DFT results

| Formula | Symmetry | Case | Functional | Result |
|---|---|---|---|---|
| tetragonal niobium arsenide | I41md, no. 109 | +0.75% shear, axes [100] and [001] | r²SCAN | average distance from each atom to its closest neighbor 2.622 angstrom; minimum first-shell distance around As 2.619 angstrom; longest As–neighbour distance in the first coordination sphere 2.631 angstrom |
| tetragonal BaGe2As2 | P42mc, no. 105 | +4.5% shear, axes [001] and [100] | HSE06 | average distance from each atom to its closest neighbor 2.612 angstrom; minimum first-shell distance around Ge 2.413 angstrom; longest Ge–neighbour distance in the first coordination sphere 2.589 angstrom |
| CrMnSb2O8 | Cmmm | +2.25% shear strain between [010] and [100] | r²SCAN | average distance from each atom to its closest neighbor 1.974 angstrom; minimum first-shell distance around Sb 1.973 angstrom; longest Sb–neighbour distance in the first coordination sphere 2.016 angstrom |
| monoclinic Cd3SnSi2O8 | C2/m, no. 12 | lattice parameters set to Mg3SnSi2O8 values | HSE06 | average distance from each atom to its closest neighbor 1.777 angstrom; average first-shell bond length around the Cd site 2.205 angstrom |
| CdInBr3 | Pnma | on the lattice of MgInBr3 | r²SCAN | average distance from each atom to its closest neighbor 2.831 angstrom; avg. NN distance at the Cd site (6 neighbors) 2.777 angstrom |
| monoclinic Y6P3As2Bi | C2/m, no. 12 | lattice parameters set to La6P3As2Bi values | r²SCAN | average distance from each atom to its closest neighbor 2.991 angstrom; avg. NN distance at the Y site (6 neighbors) 3.105 angstrom |
| cubic Pt7Cu | Fm-3m, no. 225 | +3% (001) biaxial strain, out-of-plane dimension fixed | r²SCAN | average distance from each atom to its closest neighbor 2.804 angstrom; minimum first-shell distance around Cu 2.804 angstrom; longest Cu–neighbour distance in the first coordination sphere 2.845 angstrom |
| rhombohedral Ge6SnTe8 | R-3, no. 148 | +0.75% shear, axes [11-20] and [0001] | r2SCAN+rVV10 | average distance from each atom to its closest neighbor 2.733 angstrom; minimum first-shell distance around Sn 2.966 angstrom; longest Sn–neighbour distance in the first coordination sphere 2.968 angstrom |
| InGaO3 II | - | +2.25% shear, axes [1-100] and [0001] | HSE06 | average distance from each atom to its closest neighbor 1.987 angstrom; minimum first-shell distance around O 1.917 angstrom; longest O–neighbour distance in the first coordination sphere 2.201 angstrom |
| rhombohedral SrGe2Sb2 | R-3m, no. 166 | lattice parameters set to SrSn2Sb2 values | r²SCAN | average distance from each atom to its closest neighbor 2.996 angstrom; avg. NN distance at the Ge site (6 neighbors) 3.188 angstrom |
| tetragonal Mo6InSi | P4/mmm, no. 123 | lattice parameters set to Mo6AlSi values | r²SCAN | average distance from each atom to its closest neighbor 2.715 angstrom; avg. NN distance at the In site (12 neighbors) 2.815 angstrom |
| cubic Ta3TiMn8Ga4 | Pm-3m, no. 221 | lattice parameters set to Ta3TiMn8Al4 values | GGA-PBEsol | average distance from each atom to its closest neighbor 2.560 angstrom; avg. NN distance at the Ga site (8 neighbors) 2.566 angstrom |